DFT results

We ran r2SCAN+rVV10 on rescaled r2SCAN geometries on interstitial S in Mo$_{2}$C (Pbcn) (another low site, S takes a site of C and pushes that atom out, S next to 6 Mo, host C displaced off the lattice sites, 0.06 Å from the nearest ideal C site) (remark: not checked against measurements; the lowest interstitial has a host atom off its site, which may take a high barrier to reach) and found that its relative energy above the r2SCAN lowest-energy site, where S has 6 Mo nearest neighbors and host C atoms are relaxed off their lattice sites, no ZPE is 0.07 eV.
When interstitial Ar in TiC (Fm$\bar{3}$m) (another low site, Ar takes a site of C and pushes that atom out, Ar next to 6 Ti and 12 C, host C displaced off the lattice sites, 0.04 Å from the nearest ideal C site) is calculated with r²SCAN (remark: not checked against measurements; the lowest interstitial has a host atom off its site, which may take a high barrier to reach), the energy relative to the most stable r2SCAN site (Ar with 6 Ti and 4 C neighbors, host C displaced off the lattice sites) excluding zero-point energy is 0.10 eV.
When interstitial P in TiSi$_{2}$ (Cmcm) (another low site, P takes a site of Si and pushes that atom out, P next to 3 Si and 4 Ti, host Si displaced off the lattice sites, 0.38 Å from the nearest ideal Si site) is calculated with r²SCAN (remark: not checked against measurements; the lowest interstitial has a host atom off its site, which may take a high barrier to reach), the energy relative to r2SCAN's most stable site (P next to 2 Si and 6 Ti, host Si displaced off the lattice sites), without zero-point energy is 0.06 eV.
We ran RPBE on rescaled r2SCAN geometries on interstitial P in Ni$_{2}$Al$_{3}$ (P$\bar{3}$m1) (another low site, P takes a site of Al and pushes that atom out, P next to 5 Ni and 4 Al, host Al displaced off the lattice sites, 0.19 Å from the nearest ideal Al site) (remark: not checked against measurements) and found that its energy relative to the most stable r2SCAN site (P with 6 Ni and 4 Al neighbors, host Al displaced off the lattice sites) excluding zero-point energy is 0.15 eV.
When interstitial B in MoN (Pnma) (another low site, B next to 3 N, 1.65 Å from the nearest ideal N site) is calculated with r2SCAN+rVV10 on rescaled r2SCAN geometries (remark: not checked against measurements), the ΔE vs. r2SCAN ground-state site (B coordinated by 1 N, off-site host N), excl. ZPE is 0.07 eV.
When interstitial I in Pt (Fm-3m) (another low site, I next to 6 Pt, 1.97 Å from the nearest ideal Pt site) is calculated with RPBE on rescaled r2SCAN geometries (remark: not checked against measurements; run without spin, though r2SCAN would give the crystal moments; the small cell strains the interstitial, raising its energy), the ΔE vs. r2SCAN ground-state site (I coordinated by 9 Pt, off-site host Pt), excl. ZPE is 0.06 eV.
We ran r²SCAN on interstitial N in PtAl$_{2}$ (Fm$\bar{3}$m) (another low site, N next to 4 Al, host Pt displaced off the lattice sites, 0.94 Å from the nearest ideal Pt site) (remark: not checked against measurements; the lowest interstitial has a host atom off its site, which may take a high barrier to reach) and found that its relative energy above the r2SCAN lowest-energy site, where N has 4 Al nearest neighbors and host Pt atoms are relaxed off their lattice sites, no ZPE is 0.11 eV.
We ran RPBE on rescaled r2SCAN geometries on interstitial F in WSi$_{2}$ (I4/mmm) (another low site, F next to 1 Si and 2 W, 1.04 Å from the nearest ideal Si site) (remark: not checked against measurements) and found that its E − E$_{ref}$ (no ZPE, ref. = most stable site in r2SCAN, with F adjacent to 1 Si + 1 W) is 0.00 eV.